Computed values

Within r²SCAN, orthorhombic La3Mg4Si4 in Immm is found to have a calculated bandgap energy of 0.00 eV.